Crystal, System, Functional, Remark, Quadrupole coupling C_Q of ¹⁷O [MHz]
low-density a-InGaZnO4 model with ρ = 5.53 g·cm⁻³, "O atom (bonded to 1 In and 2 Ga at 1.85 to 2.19 Å), pristine, quenched model 1", LAK on r2SCAN geometries, such values missed their lab check; a learned potential made the glass, 6.52